DFT results

Formula	Symmetry	System	Functional	Remark	Result
ordered Zr0.25Ti0.75Si	No. 6	-1% biaxial strain in the (001) plane	PBE	-	density of states within about 0.2 eV of the Fermi level 0.320 states/eV per atom; energy relative to the unstrained cell 2.871 meV/atom; mean in-plane stress, positive in tension -2.771 GPa
NbMn2	P63/mmc	spins ferromagnetic	r2SCAN	-	density of states within about 0.4 eV of the Fermi level 0.854 states/eV per atom; spin polarisation near the Fermi level 32.83 %; largest spin moment on one atom 2.201 μB
ordered Sn0.125Si0.875	No. 156	-	GFN1-xTB (tight binding)	doubtful: so small a gap may close between the k-points	theoretical band gap 0.0 eV
SnGe2Se3	Cm	-	LDA	doubtful: the gap is so narrow that the bands may be crossed or inverted	theoretical smallest direct gap 0.061 eV
HfTaS2Se2	No. 187	-	LDA	-	theoretical band gap 0.0 eV
lanthanum platinum borocarbide	No. 139	-	SevenNet-l3i5 (machine-learned potential)	-	volume 14 Å³/atom
Sn3Ag	No. 221	+3% shear strain between [001] and [110]	PBEsol	doubtful	density of states within about 0.2 eV of the Fermi level 0.389 states/eV per atom
RbNaHI	P4mm	-1% uniaxial strain along [001]	PBE	without LO-TO splitting	highest zone-center phonon 754 cm-1
ordered Sn0.5Ge0.5Se2	No. 14	-	PET-OMat-S (machine-learned potential)	-	lowest optical phonon at the zone centre (negative if imaginary) -44.83 cm⁻¹
Cr3WN4	No. 187	-2.4% biaxial strain in the (11-20) plane	PBE	doubtful	lattice constant a 2.733 Å; lattice constant c 10.30 Å; density 9.676 g/cm³; mean distance to the nearest neighbour 2.021 Å; shortest distance from W to its first shell of neighbours 2.087 Å; longest distance from W to its first shell of neighbours 2.110 Å
cubic perovskite MoPbO3	No. 221	on the lattice of BaMoO3	r2SCAN	-	bulk modulus 172 GPa
SnGeSi	No. 8	+0.8% biaxial strain in the (001) plane	PBE	-	longest distance from Si to its first shell of neighbours 2.633 Å; strain normal to the (001) plane -0.480 %